{"compound": "Si-terminated C49-TiSi₂(021) with subsurface interstitial H", "system": "axes a < c < b, the most weakly bound atom of an adsorbed layer of 9.8 H atoms/nm² (8 per cell), with the others left on the surface, most stable site up to 2.37 Å deep", "method": "rev-vdW-DF2", "remark": "the real surface would probably be partly covered by its own adatoms; metastable, as a structure with another adatom moved lies lower", "height of H relative to the top atomic plane of the clean surface [Å]": -1.81, "nearest-neighbor H–Si distance [Å]": 1.79, "nearest-neighbor H–Ti distance [Å]": 1.86, "distance from the H atom to its nearest H neighbor [Å]": 2.02, "distance from H to its nearest H neighbor in the adlayer [Å]": 2.02, "net charge on hydrogen (Bader partitioning) [e]": -0.58}
{"compound": "first transition state in the aqueous cleavage of the Si-Ge bond of SiH2-Ge on an edge of a ten-atom cage cut from silicon and capped with H, as on a (100) face, with Si elsewhere (a cluster model of SiGe) by HF2⁻", "system": "3 further explicit waters, etchant at 1 mol/L, associative path; at this point: Si-F forms", "method": "ωB97M-V/SMD//B3LYP-D4", "Si-Ge WBO (bond to leaving group)": 0.85, "charge of the central Si in Knizia's intrinsic atomic orbital scheme [e]": 0.45, "charge of the departing Ge atom in the intrinsic atomic orbital basis [e]": -0.18, "Wiberg index for the partially formed Si-F bond": 0.16}
{"compound": "polar o-HfO₂ with 6.25% of the cations replaced by La and 1.56% of the O sites left vacant as compensation", "system": "(001) film at 0% biaxial strain, one quasi-random Hf30La2O63 cell, uniform polarization reversal with the polar and spacer layers swapping roles", "method": "LDA", "remark": "the same calculation in r2SCAN+rVV10 missed its lab check; real films switch at far lower fields", "Ec,int from the path's maximum slope, forward direction [MV/cm]": 20.0, "intrinsic switching field from the maximum slope of the energy path, backward [MV/cm]": 9.4}
{"compound": "the reaction [CH3][N]1[Si]2[N]([CH3])[C]12[CH3]* → cyclo[C(CH3)N(CH3)SiN(CH3)]* on Ni/Si-terminated NiSi(010) (axes b < a < c)", "method": "optB88-vdW//rev-vdW-DF2", "remark": "the same calculation in rev-vdW-DF2 missed its lab check; further bonds break past the saddle", "Ea from the adsorbed reactant [eV]": 0.31}
{"compound": "Si impurity in the Σ5 (001) twist GB of bcc W", "system": "substituting on the most compressed W site, one solute atom per 1.00 nm²", "method": "r²SCAN", "remark": "this method missed its lab check", "impurity segregation energy with respect to the substitutional position in bulk W (negative = attractive) [eV]": -0.62}
{"compound": "O vacancy with added H near the interface of SiO₂ on the polar faces of GaN", "system": "2.5 Å into the amorphous SiO2 from interface 1, the Ga face, (0001), of GaN against SiO2", "method": "r²SCAN", "remark": "one site in one model; the passivant doesn't stay bonded at the defect; the same calculation in HSE06 missed its lab check", "(+1/-1) charge transition level above the VBM of GaN [eV]": 2.00}
{"compound": "zinc blende Si₀.₅Ge₀.₅", "system": "(Sb_Si + Oᵢ) complex, an ordered alloy, charge -1, Cs symmetry, local vibrational mode: the highest of 8, an asymmetric Si-O-Si stretch", "method": "RPBE at r2SCAN's lattice", "harmonic vibrational frequency (64-site supercell, single k-point) [cm^-1]": 600}
{"compound": "bare (100)-oriented TiN surface", "system": "ordered monolayer of the alkyne C8H6 (R-C≡CH → RCC* + ½ H2, R = phenyl), 3.74 molecules per nm², 1 per cell", "method": "r2SCAN+rVV10 on rev-vdW-DF2 geometries", "remark": "this kind of calculation missed its lab check; such changes were mostly too negative", "coating-induced work function change [eV]": 1.19}
{"compound": "Al(CH₂CHCH₂)Cl₂(ads) on NiAl(100) with Al termination", "method": "detailed balance with unit sticking on RPBE//rev-vdW-DF2", "remark": "the same calculation in rev-vdW-DF2 missed its lab check on binding energies", "log10 of the desorption rate constant in s⁻¹ at 200 °C": -0.7, "log10 of the desorption rate constant in s⁻¹ at 300 °C": 2.8, "log10 of the desorption rate constant in s⁻¹ at 400 °C": 5.3}
{"compound": "rhombohedral BaTiO₃", "system": "point defect Fe_Ti", "method": "r²SCAN", "shortest Fe–O separation, defect charge +3 [Å]": 1.83, "Fe dopant offset from the lattice site at q = +3 [Å]": 0.13, "shortest Fe–O separation, defect charge +2 [Å]": 1.79, "Fe dopant offset from the lattice site at q = +2 [Å]": 0.11, "shortest Fe–O separation, defect charge +1 [Å]": 1.78, "Fe dopant offset from the lattice site at q = +1 [Å]": 0.08}
{"compound": "polar o-Hf₀.₅Zr₀.₅O₂ with 6.25% of the cations replaced by Tm and 1.56% of the O sites left vacant as compensation", "system": "stress-free, one quasi-random Hf15Zr15Tm2O63 cell, lowest unconstrained path found for polarization reversal in 32 formula units", "method": "PBEsol", "remark": "not checked against measurements", "polarization switching barrier [meV per formula unit]": 38.4}
{"compound": "Ir(CH₂CHCH₂)(CO)₃* dissociation to Ir(CH₂CHCH)(CO)₃* + H* on CO/Ir(211) with 7.7 CO species/nm²", "system": "1.82 nm² cell", "method": "harmonic transition-state theory on rev-vdW-DF2", "remark": "this method missed its lab check on clean surfaces' barriers; an adsorbed state may be short-lived; it may split as it lands; only an estimate, as no saddle converged; may be too fast, as any rise to the separated fragments isn't counted", "decadic logarithm of the forward rate coefficient in s⁻¹ at 200 °C": 2.9, "decadic logarithm of the forward rate coefficient in s⁻¹ at 300 °C": 4.8, "decadic logarithm of the forward rate coefficient in s⁻¹ at 400 °C": 6.2}
{"compound": "reaction of one gaseous NiCl₂ with one gaseous SiH₄ to give solid nickel plus one gaseous SiCl₂ and 2 gaseous H₂", "method": "RPBE//rev-vdW-DF2", "remark": "this method missed its lab check, putting depositions too far uphill", "reaction energy from total electronic energies [eV]": -1.04, "ΔrG at 200 °C, pi = 1 bar for every gas [eV]": -1.58, "ΔrG at 300 °C, pi = 1 bar for every gas [eV]": -1.67, "ΔrG at 400 °C, pi = 1 bar for every gas [eV]": -1.77}
{"compound": "Cp loss from adsorbed molybdenocene dihydride, MoH2Cp2* → MoH2(Cp)* + (Cp)*, on O-precovered Mo(110) (11.4 O per nm²)", "system": "1.75 nm² cell", "method": "rev-vdW-DF2", "remark": "this method missed its lab check on clean surfaces' barriers; the layer has a lower arrangement that the search missed; the barrier may be far too high, as the path may not begin at the reactant's lowest pose; the saddle has no imaginary mode on a rigid slab; the layer rearranges into a higher form than its reference, and a lower one may exist; the clean surface was searched harder than the layer", "coverage-induced shift of the transition-state energy from its clean-surface value, both relative to the gas phase [eV]": 2.78}
{"compound": "Zn_Hf near the a-HfO₂/a-InGa₃Zn₂O₈ interface", "system": "2.5 Å into the amorphous HfO2 from interface 2, at a site bonded to 6 O, Fermi level at the VBM of amorphous InGa3Zn2O8, against hcp Zn and hcp Hf", "method": "HSE06", "remark": "one site in one model; not converged with the cell's size; a hybrid's energy for a metal is a doubtful reference; not checked against measurements", "formation energy (q = -1) [eV]": 10.38}
{"compound": "a-In–Ga–Zn–O with cation ratio In:Ga:Zn = 1:3:6", "system": "Zn atom (bonded to 4 O; 3.98 Å from the defect) at interstitial H (charge +1; as a hydroxyl; nearest metals Ga at 2.4 Å, Ga at 2.5 Å, Zn at 2.6 Å, Zn at 2.7 Å and Ga at 2.9 Å)", "method": "LAK on r2SCAN geometries", "remark": "such values missed their lab check; a learned potential made the glass", "⁶⁷Zn quadrupolar coupling constant C_Q [MHz]": 28.0}
{"compound": "reaction AlH(Cp)* → AlH* + (Cp)* on Al/Ru-terminated RuAl(110)", "method": "RPBE//rev-vdW-DF2", "remark": "an adsorbate's ring lies on the surface, and has nearly left its metal", "Ea from the adsorbed reactant [eV]": 0.47}
{"compound": "an extra Mo atom in amorphous ZrO2", "system": "charge 0, mean over cells' lowest sites", "method": "r²SCAN", "remark": "this method missed its lab check; a learned potential made the glass; an electronic state is unsure", "dNN of Mo [Å]": 2.10}
{"compound": "monoclinic indium gallium zinc oxide InGaZnO₄", "space_group": "P2/m, monoclinic", "system": "(Sn_Ga + Fᵢ) complex, with its cations ordered, net spin 1 μB at charge +1 and 0 μB at charge 0", "method": "r²SCAN", "remark": "one charge would lose its carrier to a band; this method missed its lab check", "(+/0) defect level above the top of the valence band [eV]": -0.16, "(+/0) defect level below the bottom of the conduction band [eV]": 1.96}
{"compound": "short-circuited metal-insulator-metal stack (metal: Pt(111), insulator: wurtzite Al₀.₆₇Sc₀.₃₃N(0001))", "system": "8 cation planes thick, ordered alloy with zigzag chains of the rarer cation, fcc Pt strained to fit the film, abrupt single-domain model, polarized from bottom to top, with one N vacancy in the layer of cation plane 2 from the bottom, one per 55 Å², neutral cell", "method": "spin-polarized r2SCAN+rVV10 on geometries relaxed without spin", "remark": "not checked against measurements", "uncorrected vacancy formation energy referenced to N₂ at 0 K [eV]": 3.64}
{"compound": "F migration along the Σ5 (210)[001] symmetric tilt grain boundary in fcc Rh", "method": "PBEsol", "remark": "the same calculation in r2SCAN missed its lab check", "total activation energy for diffusion along [001] [eV]": 0.79, "total activation energy for diffusion along [12̄0] [eV]": 1.25, "activation energy in the easiest direction minus the bulk value [eV]": -1.68, "activation energy in the easiest direction minus the bulk value, plus the segregation energy [eV]": -3.07}
{"compound": "a-InZnO (In:Zn = 1:1)", "system": "Zn atom (neighbours O at 2.01, 2.03 and 2.07 Å; H at 1.73 Å; nearest metal Zn at 3.06 Å; 1.73 Å from the defect) at an O vacancy holding one H (charge -1; as H on metal; the missing O was bonded to 1 In and 2 Zn; nearest metals Zn at 1.7 Å, In at 1.9 Å, Zn at 2.0 Å, Zn at 3.1 Å and Zn at 3.4 Å)", "method": "HSE06 on r2SCAN geometries", "remark": "such values missed their lab check; a learned potential made the glass; it may ionize in a larger cell; metals trap two of the electrons, and in HSE06 such forms are almost never as stable as charge +1", "⁶⁷Zn quadrupolar coupling constant C_Q [MHz]": 15.3, "quadrupole asymmetry parameter η": 0.88}
{"compound": "orthorhombic Hf0.5Zr0.5O2 between TiN(111) electrodes with 5.6 more O per nm²", "system": "Hf atom (bonded to 1 N at 2.01 Å and 6 O at 2.10 to 2.38 Å; bonded to the added N; 2.9 Å into the orthorhombic Hf0.5Zr0.5O2 from the electrode's outer plane that the polarization points towards) at N on O's site (4.0 Å into the orthorhombic Hf0.5Zr0.5O2 from the electrode's outer plane that the polarization points towards) in a stack", "method": "PBEsol ΔSCF on r2SCAN geometries", "remark": "atoms' shifts narrowly missed their lab check; one small model of the interface; the oxide has a head-to-head domain wall; without the defect, a final state screened by an electron from the metal, up to 1 eV under the poorly screened one; a final state screened by an electron from the metal, up to 1 eV under the poorly screened one; the frozen core made Hf's shifts 21% too large in test molecules", "change in the same atom's Hf 4f binding energy on introducing the defect [eV]": -0.13, "Hf 4f binding-energy shift excluding final-state screening, vs. the same atom with no defect [eV]": -0.31, "contribution of final-state screening to the hafnium 4f XPS shift compared with the same atom without the defect [eV]": 0.18}
{"compound": "interstitial O₂ in amorphous InGaZnO_x (In:Ga:Zn = 2:1:1)", "system": "mean over sites beside voids, Fermi level at the conduction band minimum, against O2 gas", "method": "HSE06 (relaxed in HSE06)", "remark": "a learned potential made the glass; not checked against measurements, and a related check on crystals missed; without dispersion", "defect formation energy, q = -2 [eV]": -0.01}